DFT results

r²SCAN predicts that a neutral vacancy on the P sublattice (V_P) in alpha-CdP₂ (4a site (0.01, 0.73, 0.15), P-rich conditions) has a formation enthalpy of 2.34 eV.
r2SCAN+rVV10 gives an InAgSeS(110) slab (Cc) (Se termination above In, from the bulk band edges) a CBM depth below vacuum of 5.10 eV.
r²SCAN gives a (100)-oriented surface of palladium gallium phosphide Pd₅GaP (P4/mmm) (Pd₂Ga termination above Pd₃P) a workfunction of 4.30 eV.
r2SCAN+rVV10 predicts that a (110)-oriented surface of rubidium manganese telluride Rb₂MnTe₂ (Ibam) (Rb termination above Te) has a local moment on the manganese atoms nearest the surface of 4.30 Bohr magnetons.
r2SCAN+rVV10 with HSE06 band edges gives F on Se's site in Ge3SeS2 (P21/m) a transition level ε(+1/-1) measured from the VBM of 0.52 eV and a transition level ε(+1/-1) measured down from the CBM of 0.38 eV.
r²SCAN predicts that a palmierite-type Ba₃P₂O₈(011̄2) slab (BaO termination above O) has a position of filled surface states above the valence band edge of 0.68 eV and a scalar surface stress ½ Tr f (positive if tensile) of 1.7 N/m.
HSE06 predicts that a random alloy of Y1.5La0.5O3 (Ia-3) has a computed bandgap energy of 5.33 eV.
r2SCAN with HSE06 band edges predicts that Cl at the O position (Cl_O) in Cd₂P₆O₁₇ (P2₁/c) (at (0.45, 0.64, 0.58) on a 4e lattice site) (remark: By its imaginary polar vibration the perfect crystal would distort at 0 K, and these numbers are for the undistorted form) has a transition level ε(+1/-1) measured from the VBM of 3.84 eV and a transition level ε(+1/-1) measured down from the CBM of 2.61 eV.